DFT results

1. clean (100) surface of cubic TaN after uptake of 1.3 Cl atoms/nm², reaction Cl(g) → Cl(surface), 0.77 nm² cell: r2SCAN+rVV10 (remark: not checked against measurements; the starting surface has a lower form) mean reaction energy (from zero up to this coverage) -4.47 eV
2. a free-standing (011) film of 12 cation layers cut from monoclinic (P21/c) ZrO2, bare: r2SCAN on r2SCAN+rVV10 geometries (remark: not checked against measurements) surface energy (mean of both faces) 1.59 J/m², energy relative to the bulk monoclinic (P21/c) phase 313.5 meV per cation, magnitude of the difference between its faces' vacuum levels 0.00 eV
3. non-crystalline In-Zn oxide of metal composition In:Zn = 1:3, O atom (bonded to 2 In and 2 Zn; 3.14 Å from the defect) at interstitial H (charge +1; as a hydroxyl; nearest metals Zn at 2.5 Å, Zn at 2.5 Å, Zn at 2.6 Å, Zn at 2.6 Å and Zn at 2.6 Å): r²SCAN (remark: not checked against measurements; a learned potential made the glass; includes a lasting rearrangement of the glass; without the cell's charged background, about 0.2 eV higher per unit of positive charge; with the core hole its sign may differ) initial-state O 1s binding-energy shift (relative to its element's mean in the defect-free film) 0.47 eV, initial-state O 1s binding-energy shift (relative to the same atom without the defect) -0.01 eV
4. low-density a-InGaZnO4 (ρ = 4.75 g/cm³), metal atom (of those within 4 Å) whose 1s level changes most at interstitial H (charge +1): LAK ΔSCF on r2SCAN geometries (remark: not checked against measurements; a learned potential made the glass; without the cell's charged background, about 0.2 eV higher per unit of positive charge; some sites aren't minima in HSE06; some sites include a lasting rearrangement of the glass) core-level Zn 2p binding-energy shift (relative to its element's mean in the defect-free film, mean over 11 sites where that is Zn) 0.37 eV, core-level Zn 2p binding-energy shift (relative to its element's mean in the defect-free film, lowest of 11 sites where that is Zn) -0.20 eV, core-level Zn 2p binding-energy shift (relative to its element's mean in the defect-free film, highest of 11 sites where that is Zn) 0.90 eV, core-level Zn 2p binding-energy shift (relative to its element's mean in the defect-free film, mean over the 4 sites where it's bonded to 3 O) 0.62 eV, core-level Zn 2p binding-energy shift (relative to its element's mean in the defect-free film, mean over the 7 sites where it's bonded to 4 O) 0.22 eV
5. dicobalt hexacarbonyl tert-butylacetylene adsorbed on Si(100)-(2×1), with one Cl on each dimer atom, coverage 0.42 per nm², intact: RPBE-D3//r2SCAN+rVV10 (remark: not checked against measurements) adsorption energy (negative if bound) -0.56 eV
6. Fe grown pseudomorphically on Ir(110): PBEsol (remark: the same calculation in r2SCAN+rVV10 missed its lab check on wetting) energy per atom to add monolayer 1 from the unstrained bulk metal (negative if it wets) -0.50 eV, energy per atom to add monolayer 2 from the unstrained bulk metal 0.39 eV, energy per atom to add monolayer 3 from the unstrained bulk metal 0.01 eV, change in surface energy from the first monolayer, against the bulk metal -0.77 J/m², binding energy per atom of the first monolayer against free atoms (positive if bound) 6.15 eV, energy per atom to bury the first monolayer under the substrate's top layer 0.48 eV
7. otherwise H-terminated Si(001)-(2×1), reaction SiH4(g) → SiH3* + H* (dissociative adsorption) at the two atoms of one dimer (bare Ge and bare Ge), 2.36 nm² cell: ωB97M-V//r2SCAN+rVV10 with a CCSD(T) cluster correction (remark: r2SCAN+rVV10 missed its lab check on barriers) activation barrier (from the adsorbed state) 0.63 eV, transition-state energy (relative to the separated reactants) 0.33 eV, reverse barrier 2.23 eV, overall barrier (largest rise from any state to a later one) 0.63 eV
8. tetragonal (P42/nmc) Hf0.5Zr0.5O2 with Ce on 6.25% of the cation sites, clamped to the polar phase's (111) plane at +3% biaxial strain, in its own lowest orientation, one quasi-random Hf15Zr15Ce2O64 cell: PBEsol (remark: the same calculation in r2SCAN+rVV10 missed its lab check; the tetragonal cell is distorted, and is tetragonal only on average) energy relative to the polar Pca21 film -3.3 meV per formula unit
9. SiC (P63mc), (01-12) surface, 4H polytype, 16.5 Å slab, relaxed in the 1×1 cell, a cut that shares one atomic plane's atoms between the two sides, with C outermost on both sides, on one of the slab's two faces, for the C atom 1.46 Å below the outermost atom: r²SCAN (remark: may depend on the slab's thickness) outward displacement from the bulk site 0.09 Å, lateral displacement from the bulk site 0.09 Å, Bader charge -2.69 e, shortest C-Si distance 1.893 Å, atomic magnetic moment 0.06 μB
10. gas-phase dissociative electron attachment e⁻ + MoOCl(OMe) → MoCl(OMe) + O⁻: B2GP-PLYP-D3(BJ)//ωB97X-D3(BJ) (remark: not checked against measurements) thermochemical threshold energy at 0 K 5.57 eV
11. alpha-Al2O3, zinc-on-aluminum substitution, charge -1: r²SCAN displacement of Zn from the lattice site 0.17 Å
12. PSG with a cation fraction P/(P + Si) of 1/9 (model Si32P4O74), reaction P-O + H2 → P-H + H-O of one molecule with one P-O bond, at one 1.58 Å bond picked for a low transition state, with the attacked P bonded to 4 O, and the leaving O to 1 P and 1 Si at an angle of 143° to the bond: r2SCAN+rVV10 (remark: not checked against measurements; the glass is a bond-switching model) energy of the molecule beside the bond before it reacts (relative to the free gas and the empty glass) -0.03 eV